First-principles data

tetragonal ScNi₂B₂C in I4/mmm, No. 139 was studied in anisotropic Eliashberg theory in PBEsol, where its Tc (aniso. Eliashberg) equals 15.8 K. In the lab, it shows a superconducting temperature of 15 K (LuNi2B2C type).
Within PBE0, ErReO5 in C2221 is found to have a static dielectric constant ε0 of 8.
orthorhombic LiMg₄MnTi₁₈N₂₄ in Immm, No. 71 was studied in r2SCAN meta-GGA, where its ΔEf equals -1.7 eV per atom.
trigonal Sb₄Te₂Se in P3̄m1, No. 164 (temperature: 300) was studied in Boltzmann equation in r2SCAN+rVV10, where its mean fractional phonon linewidth ⟨Γ/ω⟩ at T = 300 K from vdW-corrected r²SCAN equals 2.1 % and its coherence fraction κC/(κP + κC) at 300 K from r2SCAN BTE calculations equals 3.45 %.
triclinic PtRh₃O₇ in P1̄, No. 2 was studied in r2SCAN meta-GGA, where its ΔEf equals -0.8 eV per atom.
Within r2SCAN meta-GGA, Ni4GaGe3 in Pmc21 is found to have a crystal density of 8.20 g/cm³, a formation energy ΔEcp relative to the most competing phases of 20 meV/atom, an E_coh of 4.41 eV per atom and a density of states at the Fermi energy of 0.40 per eV per atom.
TaWC2 in P4/mmm was studied in r2SCAN meta-GGA, where its crystal density equals 15.04 g/cm³, its formation energy ΔEcp relative to the most competing phases equals 243 meV/atom, its E_coh equals 7.98 eV per atom and its density of states at the Fermi energy equals 0.38 per eV per atom.
Within r2SCAN+rVV10, rhombohedral ordered Mg₀.₅Hg₀.₅O in R3̄m, No. 166 is found to have an atomic volume of 13 A^3/atom.
cubic Fe₂CoPd in Fm3̄m, No. 225 was studied in r2SCAN meta-GGA, where its ΔEf equals 0.0 eV per atom.
orthorhombic ordered MnCo₂Ge₀.₅Si₀.₅ in Amm2, No. 38 was studied in r2SCAN meta-GGA, where its atomic volume equals 11 A^3/atom.
Within r2SCAN meta-GGA, hexagonal KBa₂SrTi₂Ta₂O₁₂ in P6₃/mmc, No. 194 is found to have a ΔEf of -3.2 eV per atom.
CdInAsS in R3m was studied in HSE06+D3, where its net spin moment equals 0.0 μB per atom.
Within an optimally tuned hybrid (PBE-based, with a spin-orbit correction), cuprite Cu₂O is found to have an offset of the lowest direct gap above the band gap, calculated with the optimally tuned hybrid of 0.00 eV.
cubic Sn₃N₄ in Fd3̄m, No. 227 was studied in a learned potential, quasi-harmonic to first order, on a structure that the potential relaxed and DFT didn't, where its thermal expansion coefficient along the c axis at 300 K from a machine-learned potential equals 4.7 ×10⁻⁶ K⁻¹.
cubic IrPTe in P2₁3, No. 198 (temperature: 600, bands: hse06, doping: 21) was studied in r2SCAN's bands fitted to HSE06's (with spin-orbit coupling), where its HSE06+SOC band gap of the bands used (negative for band overlap) equals 1.45 eV.
Within DFT (PBEsol), Ni3InGa2 in P4/mmm is found to have a net spin moment of 0.0 μB per atom.
Within r2SCAN meta-GGA, cubic LiCu in Pm3̄m, No. 221 is found to have an atomic volume of 12 A^3/atom.
Within r2SCAN meta-GGA, orthorhombic Cs₅SiBiAs₂ (001) in Pnma, No. 62 is found to have a specific surface energy of 0.2 J/m2.
tetragonal HoCoNiB₂ in I4̄m2, No. 119 was studied in DFT (PBEsol) (remark: 4f moments left out), where its net spin moment equals 0.0 μB per atom.
Within r2SCAN meta-GGA, the (0001) surface of KIO3 in R3c (remark: may be polar) is found to have a specific surface energy of 0.5 J/m2.
Within r2SCAN meta-GGA, monoclinic Na₂Ni₂Co₃AlO₁₂ in C2/m, No. 12 is found to have a bulk modulus K of 79 GPa.
Within r2SCAN meta-GGA, tetragonal CaYAlO₄ in I4mm, No. 107 is found to have a static dielectric constant ε0 of 24. Experimentally, CaYAlO4 (phase not stated) has a static permittivity of 20 (77 K, at 5 GHz).
monoclinic Sr₃ZnSi₂O₈ in C2/c, No. 15 was studied in r2SCAN meta-GGA, where its bulk modulus K equals 113 GPa.
hexagonal Al₂Mo₃O₈ in P6₃mc, No. 186 was studied in r2SCAN meta-GGA, where its ΔEf equals -2.4 eV per atom.